Calculated properties

At the r2SCAN meta-GGA level, a substitutional antimony impurity at the sulfur site (Sb(S)) (site 4 of 5) in rhombohedral Cd2Zn5S5Se2 [R3m] (sublattice concentration 1/15) shows a net spin magnetic moment per cell of 1 Bohr magnetons and a largest on-site spin moment of 0.257 Bohr magnetons.
According to r2SCAN meta-GGA, the (010) surface of Rb4Au2O [C2/m] (10.8 Å film) has an ionization energy of 2.70 eV.
At the DFT (PBEsol) level, the tetragonal Sc2IrAl (110) surface [P4/mmm] (9.3 Å thick film) shows an electronic density of states near the Fermi level (within about 0.2 eV) of 0.628 states/eV per atom.
At the PET-OMAD-S+D3(BJ) (machine-learned potential) level, an ultrathin sheet of monoclinic RhTeBr [C2/m] (layer number N = 1) shows an enthalpy of formation of -0.31 eV atom⁻¹.